DFT results

amorphous (SiO₂)₀.₅₉₅(B₂O₃)₀.₁₃₁(MgO)₀.₂₁₄(Al₂O₃)₀.₀₆ was studied in r²SCAN+rVV10 (remark: a learned potential made the glass), where its density equals 2.399 g/cm³, its mean coordination of the cations equals 3.95, its mean bond length equals 1.688 Å and its formation energy equals -2.88 eV/atom. amorphous As41Sb11Ge9Te39 was studied in r²SCAN with HSE06's shift (remark: a learned potential made the glass; this method failed a lab check: Tauc gap, between like materials), where its calculated Tauc gap equals 0.655 eV. Within r²SCAN+rVV10, amorphous C₃₆H₃₅B₂₉ (mass density 1.654 g cm⁻³) (remark: a learned potential made the glass) is found to have a Young's modulus of 101 GPa, a mean coordination of 3.89, a mean bond length of 1.605 Å, a formation energy of 0.152 eV/atom and a pressure of 1.2 GPa. Within r²SCAN+rVV10, amorphous (SiO₂)₀.₆₇₅(B₂O₃)₀.₂₅₈(P₂O₅)₀.₀₆₆ (remark: a learned potential made the glass) is found to have a density of 2.129 g/cm³, a Young's modulus of 44.5 GPa, a mean coordination of the cations of 3.65, a mean bond length of 1.528 Å and a formation energy of -2.73 eV/atom. amorphous Sb19Te47S34 was studied in r²SCAN+rVV10 (remark: a learned potential made the glass), where its density equals 4.917 g/cm³, its Young's modulus equals 16.0 GPa, its mean coordination equals 2.31, its mean bond length equals 2.627 Å and its formation energy equals -0.0146 eV/atom. amorphous Co₄₉Fe₄₀Hf₁₁ (at.%) was studied in r2SCAN meta-GGA (remark: a learned potential made the glass), where its density equals 9.446 g/cm³, its mean coordination equals 12.7, its mean bond length equals 2.616 Å and its formation energy equals -0.00814 eV/atom. amorphous Pb50Bi43Nb7 oxide was studied in r²SCAN with HSE06's shift (remark: a learned potential made the glass), where its calculated Tauc gap equals 2.90 eV and its refractive index at 633 nm equals 2.376. Within r²SCAN+rVV10, amorphous B₄₂C₄₁Si₁₀H₇ (mass density 2.721 g cm⁻³) (remark: a learned potential made the glass) is found to have a Young's modulus of 349 GPa, a mean bond length of 1.667 Å, a formation energy of 0.214 eV/atom and a pressure of 12 GPa.